Calculated properties

formula & symmetry & system & theory & remark & result \\
\hline
Sr2GeO4 & P21/c & B substituting for Ge, 1 in 4 & HSE06 & - & lattice constant a 5.756 Å; lattice constant b 7.195 Å; lattice constant c 11.06 Å; mean distance from the doped site to its 4 nearest neighbours 1.489 Å; change in volume per atom -3.196 % \\
Ga2PAs & P1 & - & r2SCAN & - & lattice constant a 3.932 Å; lattice constant b 8.782 Å; lattice constant c 10.40 Å \\
intermetallic LaPdTl & P31m & - & r2SCAN & - & lattice constant a 7.995 Å; lattice constant c 4.001 Å \\
intermetallic Ba₅Au₂Ga & Fmmm & silver replacing gold, 1 of 8 replaced & PBEsol & - & lattice constant a 12.31 Å; lattice constant b 12.31 Å; lattice constant c 15.48 Å; mean distance from the doped site to its nearest neighbour 2.885 Å; change in volume per atom 0.398 % \\
LiCN4H2O & - & sheet & HSE06 & - & lattice constant a 3.505 Å; lattice constant b 7.281 Å; height between the outermost atoms 6.888 Å \\
Mn₃O₈Te & C2/m & nitrogen replacing oxygen (site 1 of 3), 12.5% N doping & r2SCAN+rVV10 & not the ground state & lattice constant a 9.279 Å; lattice constant b 5.863 Å; lattice constant c 4.639 Å; mean distance from the doped site to its 3 nearest neighbours 1.914 Å; change in volume per atom 1.245 % \\
tin titanium oxide (Sn₂TiO₄) & P4₂/mbc & manganese replacing titanium, 1 of 4 replaced & PBEsol & - & lattice constant a 8.420 Å; lattice constant c 5.871 Å; mean distance from the doped site to its 6 nearest neighbours 1.917 Å; change in volume per atom -2.088 % \\
AgCu5 & P4/mmm & - & r2SCAN & - & lattice constant a 2.656 Å; lattice constant c 10.60 Å \\